Computed values

We ran HSE06+SOC on Zn0.375Cd0.625S0.4375Te0.5625/Hg0.6875Zn0.3125S0.375Te0.625, strained to ZnTe (001) and found that its ΔEc (Hg0.6875Zn0.3125S0.375Te0.625 relative to Zn0.375Cd0.625S0.4375Te0.5625) is -0.738 eV, its ΔEv (Zn0.375Cd0.625S0.4375Te0.5625 relative to Hg0.6875Zn0.3125S0.375Te0.625) is -0.356 eV, its calculated band gap of Zn0.375Cd0.625S0.4375Te0.5625 is 1.45 eV and its calculated band gap of Hg0.6875Zn0.3125S0.375Te0.625 is 0.358 eV.
When an I-42d CdGeAs2 (100)/Fm-3m MgSe (100) junction is calculated with r2SCAN+rVV10 with HSE06 band edges, the ΔEv (CdGeAs2 relative to MgSe) is 1.49 eV and the ΔEc (CdGeAs2 relative to MgSe) is -0.588 eV.
We ran r2SCAN+rVV10 with HSE06 band edges on Pt (111) bonded to SnO2 (100) (rutile structure) and found that its electron injection barrier is 0.495 eV.
When a P2/c YTaO4 (001)/R-3m CdCN2 (01-12) junction is calculated with r2SCAN+rVV10 with HSE06 band edges, the ΔEv (YTaO4 relative to CdCN2) is -2.62 eV and the ΔEc (YTaO4 relative to CdCN2) is -0.587 eV.
When the (010) surface of Cu6InGe (Pmm2) is calculated with r2SCAN+rVV10, the γ_surf is 1.5 J/m².
We ran r²SCAN on a Zr3Cu gate electrode on amorphous Al2O3 (remark: a learned potential made the glass) and found that its work function Φ of the detached electrode is 3.43 eV and its rigid work of separation is 3.65 J/m².
When R-3c Al2O3 (0001) covered by P6_3/mmc Nb2GaC (0001) is calculated with r2SCAN+rVV10, the minimum interfacial distance is 2.59 angstrom and the interface dipole is 1.65 eV.
When a P-4m2 AlGaAs2 (100) [zincblende (110)]/Cmcm Sr2Ta2O7 (010) junction is calculated with r2SCAN+rVV10 with HSE06 band edges, the ΔEv (AlGaAs2 relative to Sr2Ta2O7) is 4.02 eV and the ΔEc (AlGaAs2 relative to Sr2Ta2O7) is 1.41 eV.
When P6_3/mmc MoSe2 (0001) covered by R-3m CaCN2 (11-20), lattice match 2 is calculated with r2SCAN+rVV10, the separation work is 0.347 J/m², the minimum interfacial distance is 3.15 angstrom and the interface dipole is -0.259 eV.
When C2/m In2Si2O7 (010) covered by I4/mmm Mn2Au (110) is calculated with r2SCAN+rVV10 (remark: this method failed a lab check: work of separation), the separation work is 2.12 J/m².
When single-layer WSe2 supported on ZrN (100) is calculated with r2SCAN+rVV10, the unrelaxed W_sep is 0.882 J/m², the interlayer spacing at the contact is 3.03 angstrom, the work function Φ of the contact is 2.21 eV and the shift of the vacuum level caused by the 2D overlayer is 1.55 eV.
When 1L-GaS/1L-Bi2Te2Se is calculated with r2SCAN+rVV10 with HSE06 band edges (remark: this method failed a lab check: barrier for holes), the ΔEv (Bi2Te2Se relative to GaS) is 1.18 eV.
We ran r2SCAN+rVV10 on Pmc2_1 AlInN2 (010) [wurtzite (10-10)] covered by Pnma IrSi (101) (remark: this method failed a lab check: work of separation) and found that its separation work is 2.40 J/m².
We ran r2SCAN+rVV10 on Fm-3m ScSe(100) on Fm-3m Cu(100) and found that its separation work is 1.44 J/m², its minimum interfacial distance is 2.47 angstrom and its interfacial contact potential is -1.41 eV.
When In3Ru on amorphous ZrO2 is calculated with r2SCAN with HSE06 band edges (remark: a learned potential made the glass; doubtful), the hole injection barrier is 3.94 eV.
When GaAs/Ga0.0625In0.9375P, strained to In0.875Ga0.125P (001) is calculated with HSE06+SOC, the ΔEc (Ga0.0625In0.9375P relative to GaAs) is 0.0497 eV, the ΔEv (GaAs relative to Ga0.0625In0.9375P) is 0.530 eV, the calculated band gap of GaAs is 0.839 eV and the calculated band gap of Ga0.0625In0.9375P is 1.42 eV.